monoclinic Mn2OS (space group P2_1/m, No. 11), -1.6% biaxial strain in the (100) plane
functional: DFT (PBEsol)
magnetic moment per atom: 0.00 Bohr magnetons per atom

fluorite TiO2 (space group Fm-3m)
functional: DFT (PBE)
m_e*: 0.75 m_0
lab value: TiO2 (anatase, I41/amd): electron mass = 1 m_e (single crystal)

rock-salt PbSe (space group Fm-3m, No. 225), started as Pnma
functional: DFT-LDA
remark: doubtful: it includes the strain energy of another functional's geometry
ΔE relative to the B1 phase: 2.53 meV/atom

cubic ordered Sc0.25In0.75N (space group Pm-3m, No. 221), +2.4% uniaxial strain along [111]
functional: DFT (PBE)
strain energy per atom: 6.493 meV/atom
axial stress under uniaxial loading (tensile positive): 7.040 GPa